Calculated properties

compound	symmetry	case	functional	result
Ti3Ir2NiAl3	P-62m	-	DFT-LDA	mean density of states in a window of roughly ±0.2 eV centred on EF 0.400 states/eV per atom
Rh3NiAl4	P4/mmm	-	optB88-vdW	mean density of states in a window of roughly ±0.2 eV centred on EF 0.424 states/eV per atom
Pt2CdCu	P4mm	-	hybrid DFT (HSE06)	mean density of states in a window of roughly ±0.2 eV centred on EF 0.334 states/eV per atom; average Fermi velocity 9.571 10⁵ m/s
CuSbS	C2/m	under 3 GPa	AM05	mean density of states in a window of roughly ±0.2 eV centred on EF 0.616 states/eV per atom